Computed values

| Formula | Symmetry | Case | Method | Result | lab value |
|---|---|---|---|---|---|
| CH4N2S | #26 | - | HSE06+D3 | calculated direct band gap 4.614 eV | - |
| Ca8BiSbTe4Br2 | #21 | - | r2SCAN | calculated direct band gap 0.831 eV | - |
| MgAs2 | #64 | - | B3PW91 | calculated direct band gap 0.825 eV | - |
| C6H7N3O3 | #14 | +1.6% (001) biaxial strain | rVV10 | calculated direct band gap 2.994 eV | - |
| C2H3AgClN | #11 | - | DSH | calculated direct band gap 6.400 eV | - |
| Y4Ti3O12 | #148 | - | PBEsol | calculated direct band gap 2.841 eV | - |
| ordered Cd0.8Zn0.2Se | #82 | -1.2% (001) biaxial strain | r2SCAN | calculated direct band gap 1.127 eV | - |
| Si3Ge5 | R3m | - | B3PW91 | calculated direct band gap 1.661 eV | - |
| InGaO3 | #36 | +1% (010) biaxial strain | HSE06+D3 | calculated direct band gap 3.419 eV; ΔE vs. the undeformed cell 2.113 meV atom⁻¹; mean in-plane stress (negative in compression) 2.836 GPa | unstrained InGaO3 (β-Ga2O3 type, C2/m): band gap = 3.3 eV (approximate) |
| LiCdBN2 | I-4m2 | - | HSE06 | calculated direct band gap 3.670 eV; hole effective mass mh* harmonically averaged over directions 0.851 mₑ; GH 21.60 GPa; E_VRH 59.59 GPa; second-order elastic constant C11 109.3 GPa; second-order elastic constant C12 54.72 GPa | - |
| BeZn2Te3 | #36 | - | DD-r2SCANH | calculated direct band gap 2.908 eV; median photon energy hν for optical transitions 5.811 eV | - |
| β-Al2TiO5 | Cmcm | +1.2% biaxial strain in the (001) plane | revTPSS | calculated direct band gap 3.342 eV | - |
| Li2WS4 | #121 | - | DD-RSH-CAM | calculated direct band gap 3.735 eV | - |
| C3H9Br2ITe | #15 | - | HSE06 | calculated direct band gap 3.324 eV | - |
| HfSn3O8 | #3 | at p = 12 GPa | HSE06@PBE | calculated direct band gap 4.673 eV | - |
| Lu2OS2 | #14 | - | mTASK | calculated direct band gap 4.385 eV | - |